Calculated properties

cubic copper [Fm-3m], (111) equi-biaxial tensile straining with free Poisson relaxation perpendicular to the plane by DFT-r2SCAN => interatomic distance of the Cu-Cu neighbours stretched most by the load at 0% biaxial strain 2.527 Å, interatomic distance of the Cu-Cu neighbours stretched most by the load at 0.8% biaxial strain 2.547 Å, interatomic distance of the Cu-Cu neighbours stretched most by the load at 2% biaxial strain 2.577 Å, interatomic distance of the Cu-Cu neighbours stretched most by the load at 4% biaxial strain 2.628 Å, interatomic distance of the Cu-Cu neighbours stretched most by the load at 6% biaxial strain 2.678 Å, interatomic distance of the Cu-Cu neighbours stretched most by the load at 8% biaxial strain 2.729 Å